According to r²SCAN shifted to the HSE06 gap + SOC, orthorhombic BaCaMgBi$_{2}$ in Cmc2$_{1}$, no. 36 has a refractive index at long wavelengths of 3.41, an electronic permittivity of 11.7, a refractive index at 589 nm of 3.97, a birefringence at long wavelengths of 0.094, a birefringence at 589 nm of 0.372 and an onset of direct absorption at 1 per μm of 0.86 eV.
According to r²SCAN+U+rVV10 shifted to the HSE06 gap, monoclinic Sr$_{2}$MnSnCl$_{8}$ in P2/m, no. 10 has a refractive index at long wavelengths of 1.82, an electronic permittivity of 3.31, a refractive index at 589 nm of 1.86, a birefringence at long wavelengths of 0.077, a birefringence at 589 nm of 0.085 and a Abbe number of 24.
At the r²SCAN shifted to the HSE06 gap level, orthorhombic TlMnAuS$_{2}$ in Cmme, no. 67 shows a refractive index at long wavelengths of 2.90, an electronic permittivity of 8.40, a refractive index at 589 nm of 3.42, a birefringence at long wavelengths of 0.200, a birefringence at 589 nm of 0.310 and an onset of direct absorption at 1 per μm of 1.59 eV.
According to r²SCAN+U shifted to the HSE06 gap, K3UCl7 in Cm has a refractive index at long wavelengths of 1.64, an electronic permittivity of 2.69, a refractive index at 589 nm of 1.67, a birefringence at long wavelengths of 0.026, a birefringence at 589 nm of 0.032 and a Abbe number of 32.